Calculated properties

| compound | space group | method | result |
|---|---|---|---|
| In4Al3N6As | R3m | r2SCAN meta-GGA | density of states N(E) averaged over approximately EF ± 0.4 eV 0.044 states/eV per atom |
| Sr2AgAuNi2Si4 | C222 | SevenNet-l3i5 (machine-learned potential) | mean atomic volume 18.5 A^3/atom |
| W2TiMoSi4 | Pm | r2SCAN meta-GGA | lattice parameter a 4.760 Å; unit-cell parameter b 4.075 Å; c-axis lattice parameter 5.846 Å; crystallographic density Dx 9.135 g/cc; average nearest-neighbour interatomic distance 2.479 Å; conventional unit cell angle β 90.88 ° |
| CrCuTe4 | P2/m | HSEsol | computed VBM–CBM gap 0.00 eV |